Simulation summary

## Bi3CoLa2Rh4 (P-4m2, tetragonal)
MACE-MPA-0 (machine-learned potential) results
E_f: -0.42 eV/atom

## In2PSn (P6_3/mmc, hexagonal)
optPBE-vdW results
E_f: 0.01 eV/atom

## BaF2Mg (R-3m, rhombohedral)
MS-B86bl results
E_f: -2.55 eV/atom

## HfMnSb2 (P-3m1, trigonal)
r²SCAN results
E_f: -0.45 eV/atom

## Si2SO3 (P1), P1 order with 42% unlike pairs
PBEsol results
E_f: -2.26 eV/atom

## BaBiLiSSe2 (Cmcm, orthorhombic)
PBEsol results
E_f: -1.22 eV/atom

## Ca3MoO9Y2 (P-3m1, trigonal)
r²SCAN results
E_f: -3.03 eV/atom

## C2HfPb2V3 (P3m1, trigonal)
PET-OMAD-S (machine-learned potential) results
E_f: -0.32 eV/atom

## Co5CuGe3 (P6_3/mcm, hexagonal)
r²SCAN results
remark: doubtful: it includes the strain energy of another functional's geometry
E_f: -0.01 eV/atom

## Zn2Pb2SSe2Te (Amm2)
LDA results
remark: doubtful: it includes the strain energy of another functional's geometry
E_f: -0.33 eV/atom

## Co5NiRu4 (P-6m2, hexagonal)
MACE-MPA-0 (machine-learned potential) results
E_f: 0.12 eV/atom

## Al4Cr3Ga4 (Cm, monoclinic)
r²SCAN results
E_f: -0.01 eV/atom

## Au2Pd4Sn3 (P-1, triclinic)
OFR2 results
remark: doubtful: it includes the strain energy of another functional's geometry
E_f: -0.29 eV/atom

## BaPb4Te5 (Immm, orthorhombic)
LDA results
remark: doubtful: it includes the strain energy of another functional's geometry
E_f: -0.60 eV/atom

## K3Tl3H4F2 (C2)
PBEsol results
E_f: -0.67 eV/atom

## CuF6MgNa2 (R3, rhombohedral)
PBEsol results
E_f: -2.54 eV/atom

## Pt3Si4 (C2/m, monoclinic)
PBEsol results
E_f: -0.59 eV/atom

## NiAuPd3Ag (P-6m2)
HSE06 results
remark: doubtful: it includes the strain energy of another functional's geometry
E_f: -0.05 eV/atom

## Al2CdCo4Mn (Pmmm, orthorhombic)
PET-OMat-S (machine-learned potential) results
E_f: -0.16 eV/atom

## Br4H2LuSc (P-62m, hexagonal)
MS0 results
remark: doubtful: it includes the strain energy of another functional's geometry
E_f: -1.56 eV/atom

## Pt4Se (P-42_1c, tetragonal)
PET-OMat-S (machine-learned potential) results
E_f: 0.14 eV/atom

## CdCs2F4 (I4/mmm, tetragonal)
r2SCAN+rVV10 results
E_f: -2.83 eV/atom

## B4VW (Pmma, orthorhombic)
HSE06 results
E_f: -0.41 eV/atom

## ordered AlSb0.5As0.5 (R-3m, rhombohedral)
r2SCAN+D4 results
remark: doubtful: it includes the strain energy of another functional's geometry
E_f: -0.13 eV/atom

## GeHgSe (P2_1/m, monoclinic)
PBEsol results
E_f: -0.13 eV/atom

## C12H24As2Te2 (P-1)
LDA results
remark: doubtful: it includes the strain energy of another functional's geometry
E_f: -0.10 eV/atom

## ordered Ga1.5Al0.5O3 (Cmc2_1, orthorhombic)
HSE06 results
E_f: -2.19 eV/atom

## ordered HfS1.5Se0.5 (Cm, monoclinic)
optB86b-vdW results
remark: doubtful: it includes the strain energy of another functional's geometry
E_f: -1.20 eV/atom

## Au5Cu4Pd (Cmmm, orthorhombic)
PET-OMat-S (machine-learned potential) results
E_f: -0.09 eV/atom

## Cd2RuZr6 (P-62m, hexagonal)
HSE06 results
E_f: -0.18 eV/atom

## Mo2TaTe8W (Imm2, orthorhombic)
optB88-vdW results
remark: doubtful: it includes the strain energy of another functional's geometry
E_f: -0.15 eV/atom

## Pd2Pb (P63/mmc)
HSE06 results
remark: doubtful: it includes the strain energy of another functional's geometry
E_f: -0.43 eV/atom